Relaxed structures from a DFT study of a Ge dangling bond (backed by two Si and one Ge) near the interface of SiO2 on relaxed Si0.5Ge0.5(001)

They can include metastable forms and reference structures, such as a clean host or a free molecule. Learned potentials proposed many of the starting structures, and made any amorphous part.

A reaction's end (Ge47H6O72Si89), relaxed in r2SCAN:
214
Lattice="11.1006 0 0 0 11.1006 0 0.0499 0.6202 30.3851" pbc="T T T"
O 10.499 5.506 0.144
O 10.959 0.369 0.33
O 5.379 9.196 0.409
O 3.543 10.975 0.441
Ge 6.655 1.166 0.521
Ge 1.709 7.336 0.495
Si 4.713 4.791 0.707
Si 6.628 6.314 0.739
Si 0.967 1.482 0.797
Si 9.938 10.283 0.828
Si 9.537 4.446 0.909
Si 5.863 8.315 1.71
Si 2.721 0.339 1.818
Ge 5.646 2.94 1.917
Si 2.871 5.749 1.886
Ge 0.125 8.578 1.935
Si 8.242 0.175 2.057
Ge 10.984 3.037 2.116
Si 8.213 5.662 2.317
Ge 4.25 7.195 3.233
Ge 4.139 1.602 3.288
Si 1.468 4.391 3.307
Si 6.989 9.752 3.303
Si 1.55 9.912 3.302
Ge 9.747 7.187 3.351
Ge 9.609 1.578 3.469
Si 6.954 4.18 3.546
Ge 5.544 11.194 4.642
Ge 0.054 0.134 4.7
Si 2.802 3.005 4.706
Ge 0.049 5.73 4.717
Ge 5.529 5.69 4.736
Si 2.875 8.547 4.698
Si 8.385 8.536 4.765
Si 8.341 2.934 4.927
Ge 1.45 1.577 6.093
Si 4.13 4.348 6.139
Ge 1.477 7.141 6.091
Ge 7.01 7.09 6.105
Si 4.177 9.894 6.116
Si 9.744 9.896 6.133
Ge 6.944 1.472 6.153
Si 9.752 4.364 6.155
Si 2.809 0.155 7.49
Ge 0.058 2.986 7.511
Ge 5.562 2.966 7.505
Si 2.782 5.71 7.51
Si 8.363 5.702 7.518
Ge 0.057 8.536 7.512
Ge 5.602 8.537 7.487
Si 8.364 11.223 7.523
Ge 4.153 1.561 8.905
Ge 9.726 1.565 8.882
Si 1.446 4.346 8.906
Si 7.002 4.326 8.89
Ge 4.17 7.122 8.869
Ge 9.718 7.119 8.899
Si 1.464 9.902 8.902
Si 7.002 9.881 8.901
Si 2.812 2.993 10.281
Si 8.377 2.974 10.272
Ge 5.575 5.702 10.258
Ge 11.115 5.679 10.285
Si 2.824 8.524 10.277
Si 8.342 8.529 10.277
Ge 0.05 11.269 10.287
Ge 5.603 11.26 10.287
Si 9.706 9.899 11.626
Ge 1.465 1.606 11.694
Ge 7.029 1.59 11.688
Si 9.712 4.319 11.686
Si 4.168 4.353 11.659
Ge 1.454 7.081 11.652
Ge 6.978 7.116 11.668
Si 4.193 9.888 11.655
Ge 5.621 3.062 13.048
Si 8.329 5.685 13.032
Ge 11.09 8.501 12.961
Si 2.862 11.272 13.021
Ge 0.05 3.018 13.115
Si 2.788 5.654 13.074
Ge 5.56 8.52 13.081
Si 8.4 11.257 13.056
Si 1.414 9.879 14.252
Ge 4.267 1.601 14.406
Ge 9.718 7.053 14.384
Si 7.053 9.862 14.407
Ge 9.74 1.585 14.483
Si 6.958 4.448 14.512
Ge 4.091 7.094 14.458
Si 1.462 4.341 14.571
Si 2.645 8.526 15.721
Si 8.352 3.046 15.813
Si 8.4 8.485 15.777
Ge 0.126 11.208 15.761
Ge 5.737 11.271 15.779
Si 2.839 2.875 15.897
Ge 0.063 5.816 15.929
Ge 5.524 5.84 15.953
Ge 3.804 10.249 16.833
Si 2.072 0.826 16.958
Si 10.2 9.435 16.977
Si 7.122 1.586 17.148
Si 0.853 7.791 17.106
Si 4.217 4.282 17.249
Ge 9.812 4.28 17.292
Si 6.945 7.33 17.256
H 10.918 3.334 17.733
H 10.521 1.515 18.04
O 8.274 0.906 18.121
O 7.604 6.236 18.259
O 6.337 8.472 18.283
H 3.995 9.877 18.293
Si 5.511 2.678 18.409
O 3.242 5.077 18.357
O 9.782 9.871 18.517
O 1.931 0.673 18.627
H 10.981 1.294 18.573
O 1.081 7.661 18.754
O 4.371 1.591 18.87
Si 8.794 5.516 19.075
Si 8.853 10.988 19.235
O 0.853 5.195 19.542
Si 2.918 1.548 19.566
O 2.183 2.977 19.573
Si 2.328 4.561 19.599
O 9.834 6.662 19.592
O 6.246 3.15 19.776
Si 0.333 6.703 19.827
Si 6.496 9.063 19.784
O 7.547 10.277 19.877
O 5.048 9.586 20.321
O 9.732 0.642 20.385
O 8.124 4.835 20.397
O 6.997 7.921 20.84
Si 6.687 4.242 20.864
O 5.53 5.373 20.907
O 2.959 4.943 21.029
O 3.156 1.045 21.068
O 3.82 7.39 21.09
O 0.659 7.133 21.345
Si 4.147 5.876 21.56
Si 4.257 8.878 21.555
Si 10.376 11.372 21.827
O 2.97 9.723 22.016
O 9.96 9.833 22.045
O 0.886 11.439 22.017
Si 2.48 11.26 22.229
O 6.821 3.483 22.275
Si 6.788 7.932 22.451
O 5.365 8.679 22.748
O 9.716 1.216 22.944
Si 0.496 6.853 22.925
O 6.811 6.429 23.026
O 4.153 5.773 23.173
O 7.96 8.687 23.218
O 10.979 5.396 23.254
Si 9.504 9.054 23.37
O 10.539 7.861 23.589
O 3.018 0.626 23.682
O 1.913 7.03 23.666
Si 6.471 3.052 23.79
O 5.072 2.261 23.891
Si 9.186 1.938 24.281
O 7.577 1.994 24.296
O 9.744 3.426 24.268
Si 3.177 6.309 24.353
Si 10.067 4.96 24.521
Si 7.111 5.902 24.532
Si 3.985 1.405 24.726
O 6.478 4.415 24.685
O 8.711 5.823 24.682
O 9.536 9.956 24.674
O 2.743 5.045 25.242
O 3.926 7.391 25.283
O 3.073 2.461 25.529
O 9.684 1.212 25.638
O 6.502 6.973 25.593
O 4.679 11.52 25.825
O 10.886 5.13 25.897
Si 10.086 10.775 25.908
O 0.598 10.633 26.027
Si 3.149 3.882 26.273
Si 5.161 7.567 26.314
O 5.221 9.124 26.761
O 4.593 4.148 26.945
Si 4.474 10.528 27.105
O 9.425 10.173 27.256
O 2.878 10.309 27.293
Si 1.398 10.909 27.413
O 2.133 3.861 27.501
Si 10.614 5.062 27.481
O 4.936 6.673 27.646
O 1.319 1.386 27.694
O 9.111 5.577 27.817
O 10.787 3.539 28.051
Si 5.15 5.129 28.099
O 6.707 4.716 28.245
O 0.586 6.063 28.182
Si 1.152 2.868 28.283
O 4.999 11.14 28.531
Si 10.136 9.671 28.617
O 0.596 10.15 28.6
O 10.193 8.08 28.811
Si 7.977 5.407 28.953
Si 0.19 7.036 29.419
O 4.414 4.964 29.532
O 7.445 6.803 29.631
H 7.433 2.303 29.674
O 1.565 2.849 29.838
O 9.314 10.319 29.84
O 8.588 4.451 30.131
Si 5.055 11.268 30.17
H 2.785 8.957 30.357

A reaction's end (Ge47H6O72Si89), relaxed in r2SCAN:
214
Lattice="11.1006 0 0 0 11.1006 0 0.0499 0.6202 30.3851" pbc="T T T"
O 10.459 5.51 0.095
O 10.962 0.358 0.296
O 5.374 9.176 0.382
O 3.537 10.954 0.418
Ge 6.647 1.15 0.499
Ge 1.691 7.312 0.456
Si 4.701 4.773 0.677
Si 6.621 6.291 0.711
Si 0.969 1.468 0.777
Si 9.935 10.271 0.781
Si 9.528 4.433 0.878
Si 5.857 8.293 1.683
Si 2.717 0.316 1.796
Ge 5.634 2.922 1.891
Si 2.857 5.731 1.854
Ge 0.112 8.56 1.897
Si 8.239 0.154 2.022
Ge 10.978 3.025 2.086
Si 8.203 5.641 2.292
Ge 4.24 7.174 3.203
Ge 4.133 1.58 3.264
Si 1.462 4.373 3.281
Ge 9.739 7.168 3.322
Si 6.985 9.732 3.273
Si 1.539 9.888 3.273
Ge 9.602 1.56 3.436
Si 6.944 4.159 3.52
Ge 5.539 11.171 4.617
Ge 0.045 0.114 4.67
Si 2.793 2.983 4.681
Ge 0.04 5.709 4.691
Ge 5.518 5.669 4.709
Si 2.865 8.524 4.67
Si 8.377 8.514 4.738
Si 8.331 2.911 4.899
Ge 6.938 1.449 6.128
Ge 1.44 1.554 6.067
Si 4.122 4.325 6.114
Si 9.742 4.339 6.129
Ge 1.469 7.118 6.066
Ge 7 7.068 6.079
Si 4.168 9.871 6.09
Si 9.735 9.874 6.105
Ge 5.553 2.941 7.48
Ge 0.047 2.96 7.489
Si 2.773 5.686 7.486
Si 8.353 5.677 7.492
Ge 0.047 8.513 7.486
Ge 5.591 8.512 7.463
Si 2.798 11.231 7.465
Si 8.355 11.198 7.499
Ge 4.161 7.095 8.848
Ge 4.142 1.536 8.88
Ge 9.718 1.534 8.863
Si 1.437 4.322 8.883
Si 6.993 4.3 8.865
Ge 9.708 7.094 8.873
Si 1.453 9.876 8.879
Si 6.992 9.857 8.877
Si 8.367 2.945 10.246
Ge 5.567 5.672 10.238
Si 2.8 2.967 10.258
Ge 11.107 5.657 10.262
Si 2.812 8.498 10.255
Si 8.332 8.502 10.252
Ge 0.039 11.234 10.274
Ge 5.589 11.234 10.263
Si 4.157 4.323 11.64
Ge 1.444 7.059 11.636
Ge 6.97 7.089 11.644
Si 4.179 9.862 11.634
Si 9.692 9.859 11.616
Ge 1.456 1.578 11.672
Ge 7.014 1.563 11.663
Si 9.705 4.29 11.657
Ge 5.609 3.03 13.031
Si 8.324 5.654 13.001
Ge 11.078 8.464 12.964
Si 2.853 11.246 13.004
Si 8.376 11.225 13.031
Ge 0.038 2.988 13.09
Si 2.779 5.629 13.054
Ge 5.546 8.49 13.055
Si 1.398 9.867 14.243
Ge 4.263 1.566 14.398
Ge 9.71 1.56 14.448
Ge 9.715 6.986 14.386
Ge 4.082 7.07 14.44
Si 7.03 9.83 14.389
Si 1.459 4.305 14.544
Si 6.951 4.43 14.48
Si 8.388 8.446 15.74
Si 2.631 8.503 15.698
Ge 0.086 11.2 15.747
Si 8.328 3.018 15.779
Ge 5.717 11.226 15.788
Si 2.832 2.85 15.873
Ge 0.059 5.728 15.946
Ge 5.529 5.818 15.927
Ge 3.751 10.236 16.838
Si 2.012 0.829 16.949
Si 10.191 9.392 16.925
Si 7.139 1.546 17.13
Si 0.838 7.75 17.066
Si 4.24 4.244 17.215
Si 6.957 7.3 17.239
Ge 9.821 4.143 17.306
H 10.812 3.071 17.785
O 8.372 0.902 18.038
O 7.642 6.187 18.202
O 3.314 5.085 18.33
O 6.37 8.439 18.282
H 3.938 9.851 18.298
Si 5.5 2.611 18.392
O 9.79 9.814 18.473
O 1.829 0.724 18.612
O 1.052 7.673 18.719
O 4.339 1.522 18.806
Si 8.803 5.446 19.044
Si 8.903 10.975 19.168
O 0.897 5.197 19.445
Si 2.891 1.54 19.528
O 2.245 3.003 19.542
Si 2.376 4.584 19.557
O 9.839 6.588 19.574
O 6.167 3.098 19.79
Si 0.34 6.679 19.782
Si 6.536 9.076 19.764
O 7.573 10.309 19.815
O 9.832 0.642 20.269
O 8.101 4.77 20.348
O 5.09 9.603 20.304
Si 6.664 4.204 20.84
O 7.05 7.954 20.836
H 10.894 3.133 20.855
O 5.541 5.369 20.887
O 3.128 1.039 21.031
O 2.958 4.984 21.002
O 3.863 7.406 21.065
O 0.682 7.098 21.299
Si 4.165 5.889 21.538
Si 4.293 8.893 21.533
H 10.819 3.381 21.55
Si 10.385 11.368 21.753
O 2.996 9.725 21.99
O 9.92 9.837 21.956
O 0.883 11.404 22.029
Si 2.483 11.253 22.208
O 6.816 3.468 22.26
Si 6.815 7.947 22.443
O 5.391 8.695 22.733
O 9.671 1.202 22.851
Si 0.521 6.856 22.885
O 6.829 6.438 23.005
O 11.01 5.406 23.247
O 4.168 5.776 23.152
O 7.976 8.696 23.235
Si 9.524 9.072 23.311
O 10.562 7.879 23.514
O 1.935 7.047 23.63
O 3.031 0.628 23.653
Si 6.479 3.048 23.779
O 5.074 2.271 23.891
O 9.724 3.432 24.14
Si 9.189 1.933 24.201
O 7.58 1.981 24.278
Si 3.187 6.313 24.328
Si 10.072 4.945 24.483
Si 7.132 5.905 24.509
O 9.615 9.987 24.602
Si 3.982 1.407 24.71
O 6.504 4.416 24.665
O 8.733 5.831 24.658
O 2.732 5.05 25.21
O 3.94 7.386 25.265
O 3.058 2.462 25.503
O 9.74 1.239 25.556
O 6.519 6.97 25.575
Si 10.136 10.803 25.85
O 4.672 11.521 25.81
O 10.873 5.039 25.875
O 0.643 10.657 25.996
Si 3.136 3.886 26.242
Si 5.177 7.563 26.294
O 5.243 9.122 26.735
O 4.584 4.154 26.907
Si 4.487 10.52 27.086
O 9.456 10.201 27.192
O 2.896 10.281 27.285
Si 1.426 10.903 27.396
O 2.128 3.864 27.478
Si 10.603 5.017 27.46
O 4.949 6.671 27.626
O 1.364 1.377 27.696
O 9.099 5.533 27.788
O 10.794 3.507 28.058
Si 5.144 5.121 28.071
O 0.564 6.043 28.142
O 6.694 4.688 28.225
Si 1.171 2.858 28.277
O 5.011 11.133 28.51
Si 10.142 9.674 28.558
O 0.605 10.139 28.565
O 10.187 8.08 28.741
Si 7.967 5.376 28.929
Si 0.166 7.027 29.37
O 4.4 4.954 29.5
H 7.419 2.283 29.646
O 7.44 6.776 29.603
O 1.587 2.846 29.83
O 9.318 10.318 29.785
O 8.576 4.423 30.11
Si 5.052 11.252 30.151
H 2.771 8.932 30.321
